First-principles data

With r²SCAN, we obtain for cobalt diffusion by exchange with a vacancy in Al$_3$Sc (space group #221) (on the Al sublattice, in a pair with one Al vacancy) a Bader atomic charge of cobalt in the transition-state configuration of -1.94 e, a Co magnetic moment at the saddle point of 1.39 Bohr magnetons, a relaxation volume at the saddle point of -0.6 Å3, a closest Co-Al contact in the saddle-point configuration of 2.33 angstrom and a closest Co-Sc contact in the saddle-point configuration of 2.97 angstrom.
Calculations on Co adatom on free-standing h-BN monolayer containing a four-atom nanopore (one N and its three nearest neighbours) with one H attached to each of its 6 rim atoms (at its adsorption site) with r²SCAN+rVV10 yield a Bader charge of Co of 0.11 e, a Hirshfeld magnetic moment of Co of 2.75 Bohr magnetons, a N↑ − N↓ of 3 Bohr magnetons, a closest Co–B distance of 2.24 angstrom and a closest Co–N distance of 2.32 angstrom.
With r²SCAN on r²SCAN+rVV10 geometries, we obtain for a surface Co atom (bonded to 7 Si, and to Ta of the adsorbate; 0.3 Å below the adsorbate-free surface's top heavy atom) beside intact adsorbed TaCl5 on clean CoSi$_2$(111) surface with Si–Co–Si trilayer termination (adsorbed at a surface density of 0.91 × 10¹⁴ per cm²) (remark: at best metastable, as a reacted form is lower) a Q$_{Bader}$ of Co (ground state) of -1.17 e and a Bader charge on Co in the core-hole state, including the charge of the hole of -0.89 e.
With r²SCAN, we obtain for cobalt diffusion by exchange with a vacancy in TaN (space group #187) (on the N sublattice, in a pair with one N vacancy) a Bader atomic charge of cobalt in the transition-state configuration of -1.07 e, a Co magnetic moment at the saddle point of 0.0 Bohr magnetons, a relaxation volume at the saddle point of 11.2 Å3 and a closest Co-Ta contact in the saddle-point configuration of 2.24 angstrom.
Calculations on a surface Co atom (bonded to 9 Co, and to 2 F of the adsorbate; 0.1 Å above the adsorbate-free surface's top heavy atom) beside reacted ClF3 (split into Cl (on Co) and 3 × F (on Co)) on bare Co(0001) (coverage 1.19 per nm²) with r²SCAN on r²SCAN+rVV10 geometries (remark: other products may be lower) yield a Q$_{Bader}$ of Co (ground state) of 0.37 e, a Bader charge on Co in the core-hole state, including the charge of the hole of 0.20 e, a m$_{spin}$ at the Co site (ground state) of 2.03 Bohr magnetons and a spin moment on the cobalt atom in the core-hole final state of 0.70 Bohr magnetons.
Calculations on cobalt diffusion by exchange with a vacancy in NiAl (space group #221) (on the Al sublattice, in a pair with one Al vacancy) with r²SCAN yield a Bader atomic charge of cobalt in the transition-state configuration of -1.68 e, a Co magnetic moment at the saddle point of 1.22 Bohr magnetons, a relaxation volume at the saddle point of -2.8 Å3, a closest Co-Al contact in the saddle-point configuration of 2.31 angstrom and a closest Co-Ni contact in the saddle-point configuration of 2.37 angstrom.
With r²SCAN, we obtain for Co substituting for Cd at an intrinsic stacking fault (ISF) on (111) in CdTe (space group #216) (in the q = 0 charge state) a Q$_{Bader}$(Co), site nearest the fault plane of 0.64 e, a d$_{NN}$(Co), site closest to fault plane of 2.637 angstrom, a net atomic charge of Co from Bader analysis, far from the fault of 0.64 e, a nearest-neighbor distance of Co far from the fault of 2.636 angstrom and a relaxation volume Ω$_{rel}$ in the bulk-like region distant from the fault of -19.0 Å3.
With r²SCAN, we obtain for Co_Rh at the unstable stacking fault along the 1/6[11$\bar{2}$] slip path on (111) in Rh (space group #225) a Q$_{Bader}$(Co), site nearest the fault plane of 0.49 e, a d$_{NN}$(Co), site closest to fault plane of 2.599 angstrom, a net atomic charge of Co from Bader analysis, far from the fault of 0.49 e, a nearest-neighbor distance of Co far from the fault of 2.666 angstrom and a relaxation volume Ω$_{rel}$ in the bulk-like region distant from the fault of -1.9 Å3.
With r²SCAN+rVV10, we obtain for one Co adatom on free-standing monolayer 1T-PtSe$_2$ with one Pt vacancy (initial adsorption site, atom arriving from below) a Bader charge of Co of 0.67 e, a Hirshfeld magnetic moment of Co of 1.51 Bohr magnetons, a N↑ − N↓ of 1 Bohr magnetons and a closest Co–Se distance of 2.39 angstrom.
With r²SCAN, we obtain for Co substituting for Ir at an intrinsic stacking fault (ISF) on (111) in Ir (space group #225) a Q$_{Bader}$(Co), site nearest the fault plane of 0.61 e, a d$_{NN}$(Co), site closest to fault plane of 2.697 angstrom, a net atomic charge of Co from Bader analysis, far from the fault of 0.61 e, a nearest-neighbor distance of Co far from the fault of 2.7 angstrom and a relaxation volume Ω$_{rel}$ in the bulk-like region distant from the fault of -2.4 Å3.
Calculations on an excess Co atom dissolved in fluorosilicate glass (SiOF) at 7% F (q = -1, average of the lowest-energy sites of the cells) with r²SCAN (remark: the glass is a bond-switching model) yield a Bader charge of Co of 0.41 e and a N↑ − N↓ of 2 Bohr magnetons.
With r²SCAN, we obtain for an extra Co atom in amorphous CaMgSi2O6 (charge 0, mean over cells' lowest sites) (remark: a learned potential made the glass) a Bader charge of Co of 0.66 e and a N↑ − N↓ of 2 Bohr magnetons.
Calculations on an additional cobalt atom in the amorphous GeSe$_2$ matrix (q = +1, mean over supercells) with r²SCAN (remark: a learned potential made the glass; the guest binds to a flaw of the glass in some cells) yield a Bader charge on the cobalt (Co) atom before migration of 0.55 e, a net spin moment at the start of migration of 2 Bohr magnetons, a nearest-neighbour distance of Co in the initial state of migration of 2.37 angstrom and a strain energy of the amorphous host at the initial state of the hop of 0.89 eV.
With r²SCAN, we obtain for Co migration by the vacancy mechanism in TiN (space group Fm-3m) (on Ti's site, paired with a vacancy of Ti) a Bader atomic charge of cobalt in the transition-state configuration of 0.83 e, a Co magnetic moment at the saddle point of 1.80 Bohr magnetons, a relaxation volume at the saddle point of 2.6 Å3, a closest Co-N contact in the saddle-point configuration of 1.99 angstrom and a closest Co-Ti contact in the saddle-point configuration of 2.42 angstrom.
Calculations on diffusion of interstitial cobalt in Ta$_2$N (space group #162) with r²SCAN yield a Q$_{Bader}$(Co), lowest-energy state of -1.21 e, a magnetic moment of the cobalt atom in the minimum-energy configuration of 0.0 Bohr magnetons, a ground-state relaxation volume of 10.7 Å3, a minimum Co-Ta distance in the ground state of 2.30 angstrom and a minimum Co-N distance in the ground state of 2.57 angstrom.
Calculations on individual Co atom on a free-standing 1H-MoSe$_2$ membrane with a single-atom Mo vacancy (at its adsorption site) with r²SCAN+rVV10 yield a Bader charge of Co of 0.56 e, a Hirshfeld magnetic moment of Co of 1.24 Bohr magnetons, a N↑ − N↓ of 3 Bohr magnetons and a closest Co–Se distance of 2.36 angstrom.
With r²SCAN, we obtain for diffusion of interstitial cobalt in WSi$_2$ (space group #139) a Q$_{Bader}$(Co), lowest-energy state of -2.51 e, a magnetic moment of the cobalt atom in the minimum-energy configuration of 0.0 Bohr magnetons, a ground-state relaxation volume of 15.9 Å3, a minimum Co-Si distance in the ground state of 2.03 angstrom and a minimum Co-W distance in the ground state of 2.60 angstrom.
With r²SCAN, we obtain for Co substituting for Zn at an intrinsic stacking fault (ISF) on (111) in ZnTe (space group #216) (in the q = 0 charge state) a Q$_{Bader}$(Co), site nearest the fault plane of 0.61 e, a d$_{NN}$(Co), site closest to fault plane of 2.606 angstrom, a net atomic charge of Co from Bader analysis, far from the fault of 0.60 e, a nearest-neighbor distance of Co far from the fault of 2.604 angstrom and a relaxation volume Ω$_{rel}$ in the bulk-like region distant from the fault of -3.7 Å3.
Calculations on a Co$_{i}$ center in WN (space group #221) with r²SCAN yield a Bader charge on Co of 1.13 e, a local magnetic moment on Co of 0.0 Bohr magnetons, a relaxation volume of 6.8 Å3 and a nearest Co–N separation of 1.97 angstrom.
Calculations on a single Co atom inserted into an amorphous SiN:H network with 20 at.% H (q = +1, average of the lowest-energy sites of the cells) with r²SCAN (remark: the glass is a bond-switching model) yield a Bader charge of Co of 0.70 e and a N↑ − N↓ of 2 Bohr magnetons.
Calculations on individual Co atom on a free-standing 1H-WSe$_2$ membrane with a single-atom W vacancy (deposited from above, final relaxed position) with r²SCAN+rVV10 yield a Bader charge of Co of 0.57 e, a Hirshfeld magnetic moment of Co of 1.26 Bohr magnetons, a N↑ − N↓ of 3 Bohr magnetons and a closest Co–Se distance of 2.38 angstrom.
Calculations on CoAl (space group #221) with r²SCAN yield a Bader charge of Co (on the site beside 8 Al and 6 Co) of -2.05 e and a Bader charge of Al (on the site beside 8 Co and 6 Al) of 2.05 e.
With r²SCAN on r²SCAN+rVV10 geometries, we obtain for a Co atom (bonded to 6 C, and to Si of the surface) of intact adsorbed CoCp(CO)2 on clean (100) surface of silicon with p(2×2) ordering of buckled dimers (adsorbed at a surface density of 0.85 × 10¹⁴ per cm²) (remark: partly dissociated, with a bond stretched by over 18%) a Q$_{Bader}$ of Co (ground state) of 0.41 e.
Calculations on Co single atom + V_S(top) + V_S(bottom), nearest pair, in free-standing 1T-ZrS$_2$ monolayer (at its adsorption site) with r²SCAN+rVV10 yield a Bader charge of Co of -0.61 e, a closest Co–S distance of 2.20 angstrom and a closest Co–Zr distance of 2.51 angstrom.